When VZrCN (R-3m) is calculated with PBEsol, the elastic tensor component C33 is 465.6 GPa, the elastic tensor component C44 is 147.0 GPa, the VRH Poisson's ratio is 0.268, the polycrystalline longitudinal elastic wave velocity vl is 8.493 km/s, the aggregate shear-wave velocity VS is 4.780 km/s and the elastic Debye temperature θD is 725.5 K. We ran HSE06 on GaAl3AsBi3 (P3m1) and found that its elastic tensor component C33 is 108.4 GPa, its elastic tensor component C44 is 23.04 GPa, its VRH Poisson's ratio is 0.263, its polycrystalline longitudinal elastic wave velocity vl is 3.790 km/s, its aggregate shear-wave velocity VS is 2.149 km/s and its elastic Debye temperature θD is 229.7 K. When MnTlSn (I4mm) is calculated with r2SCAN (remark: doubtful: it relaxed to a cell whose proportions differ from the given one's by over 8%), the elastic tensor component C33 is 34.47 GPa, the elastic tensor component C44 is -37.97 GPa and the largest local spin magnetic moment μ_spin is 4.274 μ_B. When Li3CuCl4 (I-42m) is calculated with PBEsol, the elastic tensor component C33 is 37.32 GPa, the elastic tensor component C44 is 13.03 GPa, the VRH Poisson's ratio is 0.370, the polycrystalline longitudinal elastic wave velocity vl is 4.213 km/s, the aggregate shear-wave velocity VS is 1.914 km/s and the elastic Debye temperature θD is 238.0 K. When Mg5ZnTe3Se3 (R3) is calculated with PBEsol, the elastic tensor component C33 is 63.53 GPa, the elastic tensor component C44 is 12.28 GPa, the ω_max(Γ) of the simulation cell is 290.6 1/cm, the VRH Poisson's ratio is 0.354, the polycrystalline longitudinal elastic wave velocity vl is 3.975 km/s and the aggregate shear-wave velocity VS is 1.891 km/s. We ran PBEsol on IrNiGe (P4/nmm) and found that its elastic tensor component C33 is 371.0 GPa, its elastic tensor component C44 is 10.34 GPa, its intraband plasma frequency ωp (isotropic average) is 3.562 eV, its in-plane Drude plasma frequency is 3.430 eV, its Drude ħω_p (c-axis component) is 3.812 eV and its orientation-averaged ρλ product is 10.67 10⁻¹⁶ Ω m². When LiMg2AlSe4 (I-4) is calculated with optB88-vdW, the elastic tensor component C33 is 56.78 GPa, the elastic tensor component C44 is 24.40 GPa, the VRH Poisson's ratio is 0.318, the polycrystalline longitudinal elastic wave velocity vl is 4.520 km/s, the aggregate shear-wave velocity VS is 2.335 km/s and the elastic Debye temperature θD is 265.4 K. We ran LDA on Cs4TlCl5 (I4) and found that its elastic tensor component C33 is 43.59 GPa, its elastic tensor component C44 is 3.80 GPa, its VRH Poisson's ratio is 0.320, its polycrystalline longitudinal elastic wave velocity vl is 2.735 km/s, its aggregate shear-wave velocity VS is 1.407 km/s and its elastic Debye temperature θD is 140.9 K. We ran HSE06 on Mg2Y2HgAu3 (I4mm) and found that its elastic tensor component C33 is 113.6 GPa, its elastic tensor component C44 is 35.83 GPa, its VRH Poisson's ratio is 0.295, its polycrystalline longitudinal elastic wave velocity vl is 3.425 km/s, its aggregate shear-wave velocity VS is 1.847 km/s and its elastic Debye temperature θD is 221.8 K. We ran PBEsol0 on Ba3Hf2PbO9 (P-3m1) and found that its elastic tensor component C33 is 289.2 GPa, its elastic tensor component C44 is 103.4 GPa, its VRH Poisson's ratio is 0.258, its polycrystalline longitudinal elastic wave velocity vl is 5.912 km/s, its aggregate shear-wave velocity VS is 3.378 km/s and its elastic Debye temperature θD is 458.7 K. We ran PBEsol on Sn5Ge4Si (I-4) and found that its elastic tensor component C33 is 85.17 GPa, its elastic tensor component C44 is 40.77 GPa, its ω_max(Γ) of the simulation cell is 322.4 1/cm, its E_mix (ref. Ge9Si and Sn9Si, both I-4) is 31.68 meV/atom, its VRH Poisson's ratio is 0.250 and its HV (empirical estimate) is 4.912 GPa. When TiSi2C3 (P3m1) is calculated with r2SCAN, the elastic tensor component C33 is 443.6 GPa, the elastic tensor component C44 is 44.45 GPa, the VRH Poisson's ratio is 0.296, the polycrystalline longitudinal elastic wave velocity vl is 9.765 km/s, the aggregate shear-wave velocity VS is 5.252 km/s and the elastic Debye temperature θD is 779.2 K. We ran PBEsol on Hf2CoPtGe2 (P3m1) and found that its elastic tensor component C33 is 217.1 GPa, its elastic tensor component C44 is 89.88 GPa, its intraband plasma frequency ωp (isotropic average) is 2.503 eV, its in-plane Drude plasma frequency is 2.828 eV, its Drude ħω_p (c-axis component) is 1.677 eV and its orientation-averaged ρλ product is 24.95 10⁻¹⁶ Ω m². When Ta2RhSi2 (P4/mbm) is calculated with PBEsol, the elastic tensor component C33 is 274.9 GPa, the elastic tensor component C44 is 140.7 GPa, the VRH Poisson's ratio is 0.306, the polycrystalline longitudinal elastic wave velocity vl is 5.605 km/s, the aggregate shear-wave velocity VS is 2.965 km/s and the elastic Debye temperature θD is 403.5 K. We ran PBEsol on LaTiAs (P4/nmm) and found that its elastic tensor component C33 is 99.23 GPa, its elastic tensor component C44 is 19.61 GPa, its intraband plasma frequency ωp (isotropic average) is 2.810 eV, its in-plane Drude plasma frequency is 3.143 eV, its Drude ħω_p (c-axis component) is 1.984 eV and its orientation-averaged ρλ product is 20.50 10⁻¹⁶ Ω m². We ran PBEsol on ScPtGa (P63/mmc) and found that its elastic tensor component C33 is 155.1 GPa, its elastic tensor component C44 is 41.99 GPa, its VRH Poisson's ratio is 0.324, its polycrystalline longitudinal elastic wave velocity vl is 4.521 km/s, its aggregate shear-wave velocity VS is 2.308 km/s and its elastic Debye temperature θD is 301.6 K. We ran PBEsol on Sc2Cu2C (R-3m) and found that its elastic tensor component C33 is 141.7 GPa, its elastic tensor component C44 is 48.99 GPa, its intraband plasma frequency ωp (isotropic average) is 3.723 eV, its in-plane Drude plasma frequency is 4.026 eV, its Drude ħω_p (c-axis component) is 3.026 eV and its orientation-averaged ρλ product is 16.69 10⁻¹⁶ Ω m². When Cd2YSnN (P4/mmm) is calculated with PBEsol, the elastic tensor component C33 is 200.7 GPa, the elastic tensor component C44 is 45.48 GPa, the intraband plasma frequency ωp (isotropic average) is 3.932 eV, the in-plane Drude plasma frequency is 4.112 eV, the Drude ħω_p (c-axis component) is 3.545 eV and the orientation-averaged ρλ product is 24.51 10⁻¹⁶ Ω m². When BeScAlSe4 (I-4) is calculated with PBEsol, the elastic tensor component C33 is 46.85 GPa, the elastic tensor component C44 is 22.06 GPa, the VRH Poisson's ratio is 0.345, the polycrystalline longitudinal elastic wave velocity vl is 3.859 km/s, the aggregate shear-wave velocity VS is 1.875 km/s and the elastic Debye temperature θD is 217.5 K. We ran PBEsol+SOC on NaICl6 (R-3) and found that its elastic tensor component C33 is 21.53 GPa, its elastic tensor component C44 is 6.07 GPa, its VRH Poisson's ratio is 0.293, its polycrystalline longitudinal elastic wave velocity vl is 2.564 km/s, its aggregate shear-wave velocity VS is 1.387 km/s and its elastic Debye temperature θD is 152.4 K. When SrMgPdGe2 (I-4m2) is calculated with HSE06, the elastic tensor component C33 is 142.3 GPa, the elastic tensor component C44 is 51.59 GPa, the VRH Poisson's ratio is 0.236, the polycrystalline longitudinal elastic wave velocity vl is 4.740 km/s, the aggregate shear-wave velocity VS is 2.785 km/s and the elastic Debye temperature θD is 334.1 K. When CrMo4 (R-3m) is calculated with HSE06, the elastic tensor component C33 is 436.1 GPa, the elastic tensor component C44 is 156.2 GPa, the VRH Poisson's ratio is 0.292, the polycrystalline longitudinal elastic wave velocity vl is 6.864 km/s, the aggregate shear-wave velocity VS is 3.718 km/s and the elastic Debye temperature θD is 504.9 K. When Zr3Sc2Zn (P4/mmm) is calculated with PBEsol, the elastic tensor component C33 is 110.0 GPa, the elastic tensor component C44 is 54.39 GPa, the VRH Poisson's ratio is 0.315, the polycrystalline longitudinal elastic wave velocity vl is 4.811 km/s, the aggregate shear-wave velocity VS is 2.502 km/s and the elastic Debye temperature θD is 302.1 K. When Ba4CoCuAg2N2 (I4/mmm) is calculated with PBEsol, the elastic tensor component C33 is 198.6 GPa, the elastic tensor component C44 is 21.03 GPa, the VRH Poisson's ratio is 0.282, the polycrystalline longitudinal elastic wave velocity vl is 3.853 km/s, the aggregate shear-wave velocity VS is 2.122 km/s and the elastic Debye temperature θD is 246.4 K. When CdNi2AuN (P4/mmm) is calculated with PBEsol, the elastic tensor component C33 is 169.8 GPa, the elastic tensor component C44 is 14.08 GPa, the intraband plasma frequency ωp (isotropic average) is 3.480 eV, the in-plane Drude plasma frequency is 3.431 eV, the Drude ħω_p (c-axis component) is 3.576 eV and the orientation-averaged ρλ product is 12.11 10⁻¹⁶ Ω m². When MnFe2Co (I4/mmm) is calculated with r2SCAN (remark: doubtful: it relaxed to a cell whose proportions differ from the given one's by over 8%), the elastic tensor component C33 is 254.2 GPa, the elastic tensor component C44 is 72.88 GPa and the largest local spin magnetic moment μ_spin is 3.466 μ_B. When Ga3Al4P6Sb (R3m) is calculated with PBEsol, the elastic tensor component C33 is 156.7 GPa, the elastic tensor component C44 is 36.97 GPa, the VRH Poisson's ratio is 0.277, the HV (empirical estimate) is 6.251 GPa, the polycrystalline longitudinal elastic wave velocity vl is 6.219 km/s and the aggregate shear-wave velocity VS is 3.456 km/s. We ran HSE06 on Nb3AsP2 (P-6m2) and found that its elastic tensor component C33 is 423.6 GPa, its elastic tensor component C44 is 197.6 GPa, its VRH Poisson's ratio is 0.239, its polycrystalline longitudinal elastic wave velocity vl is 7.143 km/s, its aggregate shear-wave velocity VS is 4.185 km/s and its elastic Debye temperature θD is 546.0 K. We ran HSE12 on CaScCu2Ga2 (P-3m1) and found that its elastic tensor component C33 is 101.4 GPa, its elastic tensor component C44 is 29.33 GPa, its VRH Poisson's ratio is 0.218, its polycrystalline longitudinal elastic wave velocity vl is 4.966 km/s, its aggregate shear-wave velocity VS is 2.982 km/s and its elastic Debye temperature θD is 368.1 K. We ran r2SCAN on Ba2Sc2P2O (I4/mmm) and found that its elastic tensor component C33 is 32.25 GPa, its elastic tensor component C44 is 6.29 GPa and its VRH Poisson's ratio is 0.260. We ran HSE06 on CaIr2Al3 (P4/mmm) and found that its elastic tensor component C33 is 191.8 GPa, its elastic tensor component C44 is 89.17 GPa, its VRH Poisson's ratio is 0.211, its polycrystalline longitudinal elastic wave velocity vl is 5.417 km/s, its aggregate shear-wave velocity VS is 3.277 km/s and its elastic Debye temperature θD is 424.7 K. When ScZrIn (P63/mmc) is calculated with HSE06, the elastic tensor component C33 is 164.4 GPa, the elastic tensor component C44 is 57.25 GPa, the VRH Poisson's ratio is 0.292, the polycrystalline longitudinal elastic wave velocity vl is 4.844 km/s, the aggregate shear-wave velocity VS is 2.624 km/s and the elastic Debye temperature θD is 308.5 K.